SiP (silicon phosphide) [No. 160]; r2SCAN+D3(BJ); polycrystalline shear modulus in the Voigt-Reuss-Hill approximation: 32.39 GPa; E_Hill: 77.86 GPa; elastic constant C11: 189.9 GPa; elastic constant C12: 35.95 GPa; elastic constant C13: 9.35 GPa
TaCo [No. 63]; MACE-MPA-0 (machine-learned potential); polycrystalline shear modulus in the Voigt-Reuss-Hill approximation: 67.80 GPa; E_Hill: 185.2 GPa; Poisson's ratio from the Hill-averaged bulk and shear moduli: 0.366; vL (polycrystal): 4.789 km/s; transverse sound velocity vt of the polycrystalline aggregate: 2.202 km/s; elastic-constant Debye temperature TD: 304.7 K
Li2CaAsP [No. 107]; PET-MAD-S 1.6 (machine-learned potential); polycrystalline shear modulus in the Voigt-Reuss-Hill approximation: 44.20 GPa; E_Hill: 101.9 GPa; elastic constant C11: 131.8 GPa; elastic constant C12: 6.08 GPa; elastic constant C13: 12.96 GPa; elastic constant C33: 113.4 GPa
TaPt6Sb [No. 123]; MACE-MPA-0 (machine-learned potential); polycrystalline shear modulus in the Voigt-Reuss-Hill approximation: 26.77 GPa; E_Hill: 76.95 GPa; elastic constant C11: 271.6 GPa; elastic constant C12: 189.3 GPa; elastic constant C13: 172.7 GPa; elastic constant C33: 239.9 GPa
Y2Pt2Ga3 [No. 12]; SevenNet-l3i5 (machine-learned potential); polycrystalline shear modulus in the Voigt-Reuss-Hill approximation: 24.40 GPa; E_Hill: 67.89 GPa; Poisson's ratio from the Hill-averaged bulk and shear moduli: 0.391; vL (polycrystal): 3.793 km/s; transverse sound velocity vt of the polycrystalline aggregate: 1.604 km/s; elastic-constant Debye temperature TD: 200.8 K
ScPt2Sn [No. 63]; MACE-MPA-0 (machine-learned potential); polycrystalline shear modulus in the Voigt-Reuss-Hill approximation: 35.62 GPa; E_Hill: 96.08 GPa; Poisson's ratio from the Hill-averaged bulk and shear moduli: 0.349; vL (polycrystal): 3.551 km/s; transverse sound velocity vt of the polycrystalline aggregate: 1.711 km/s; elastic-constant Debye temperature TD: 215.0 K
CuNi2In2 [P-3m1]; MACE-MPA-0 (machine-learned potential); polycrystalline shear modulus in the Voigt-Reuss-Hill approximation: 30.75 GPa; E_Hill: 83.44 GPa; elastic constant C11: 133.5 GPa; elastic constant C12: 84.80 GPa; elastic constant C13: 66.72 GPa; elastic constant C33: 169.9 GPa
FeCo8 [No. 139]; SevenNet-l3i5 (machine-learned potential); polycrystalline shear modulus in the Voigt-Reuss-Hill approximation: 83.11 GPa; E_Hill: 200.8 GPa; elastic constant C11: 273.7 GPa; elastic constant C12: -7.61 GPa; elastic constant C13: 86.10 GPa; elastic constant C33: 156.4 GPa
CaPbTe2 [No. 123]; vdW-DF-cx (remark: doubtful: the differences between the cells may be largely numerical noise or rounding); polycrystalline shear modulus in the Voigt-Reuss-Hill approximation: 27.24 GPa; E_Hill: 68.73 GPa; elastic constant C11: 82.51 GPa; elastic constant C12: 52.28 GPa; elastic constant C13: 11.57 GPa; elastic constant C33: 116.7 GPa
Ti4MoRh3 [No. 123]; PET-OMat-S (machine-learned potential); polycrystalline shear modulus in the Voigt-Reuss-Hill approximation: 32.92 GPa; E_Hill: 93.00 GPa; elastic constant C11: 204.3 GPa; elastic constant C12: 196.7 GPa; elastic constant C13: 122.0 GPa; elastic constant C33: 307.4 GPa
Cd2Hg3Te5 [I-4m2]; r2SCAN; polycrystalline shear modulus in the Voigt-Reuss-Hill approximation: 13.72 GPa; E_Hill: 36.94 GPa; elastic constant C11: 63.00 GPa; elastic constant C12: 23.21 GPa; elastic constant C13: 34.69 GPa; elastic constant C33: 49.92 GPa
Cd2Hg5S4Se3 [No. 160]; PET-OMat-S (machine-learned potential); polycrystalline shear modulus in the Voigt-Reuss-Hill approximation: 15.77 GPa; E_Hill: 42.48 GPa; elastic constant C11: 72.52 GPa; elastic constant C12: 34.68 GPa; elastic constant C13: 30.77 GPa; elastic constant C33: 77.97 GPa
MgMnSi [No. 129]; SevenNet-0 (machine-learned potential) (remark: doubtful: it relaxed to a cell whose proportions differ from the given one's by over 8%); polycrystalline shear modulus in the Voigt-Reuss-Hill approximation: 17.77 GPa; E_Hill: 49.52 GPa; elastic constant C11: 99.99 GPa; elastic constant C12: 41.83 GPa; elastic constant C13: 83.25 GPa; elastic constant C33: 157.6 GPa
CoNiV2Sb4 [P-31m]; PET-OMat-S (machine-learned potential); polycrystalline shear modulus in the Voigt-Reuss-Hill approximation: 52.62 GPa; E_Hill: 137.6 GPa; max. Γ phonon freq. (computed cell): 270.5 cm-1; relative energy vs. P-3m1 ordering: -2.878 meV/atom; Poisson's ratio from the Hill-averaged bulk and shear moduli: 0.308; vL (polycrystal): 4.880 km/s
Pb3MgSnSe5 [No. 166], R-3m-type order, 33% pairs of dissimilar atoms; PET-OMat-S (machine-learned potential); polycrystalline shear modulus in the Voigt-Reuss-Hill approximation: 22.50 GPa; E_Hill: 58.19 GPa; max. Γ phonon freq. (computed cell): 223.8 cm-1; relative energy vs. R3m ordering: -0.184 meV/atom; Poisson's ratio from the Hill-averaged bulk and shear moduli: 0.293; vL (polycrystal): 3.330 km/s
Pt5CuP [No. 123]; PET-OMat-S (machine-learned potential); polycrystalline shear modulus in the Voigt-Reuss-Hill approximation: 63.14 GPa; E_Hill: 172.4 GPa; elastic constant C11: 282.4 GPa; elastic constant C12: 204.4 GPa; elastic constant C13: 166.1 GPa; elastic constant C33: 285.2 GPa